{"compound": "BaYAgSe3", "space_group": "Cmcm, no. 63", "system": "H_i defect", "method": "the study of a defect (r2SCAN, against HSE06's band edges)", "defect formation energy at mid-gap under the most favorable growth conditions [eV]": 1.85, "defect formation energy of interstitial hydrogen in the +1 charge state for E_F at the top of the valence band [eV]": 0.80}
{"compound": "mullite-type Bi2Ga4O9", "method": "G₀W₀@r2SCAN (with r2SCAN's spin-orbit coupling added)", "calculated smallest direct gap from G0W0 with spin-orbit coupling [eV]": 4.62, "calculated offset of the smallest direct gap above the band gap in G0W0 with SOC [eV]": 0.00}
{"compound": "(110) Zn2AuAlTe4 surface", "space_group": "I-42m, no. 121", "method": "DFT-r2SCAN", "surface energy per unit area [J/m²]": 0.29}
{"compound": "FeSc15O24", "space_group": "R-3, no. 148", "method": "DFT-HSE06", "calculated minimum direct band gap [eV]": 4.32}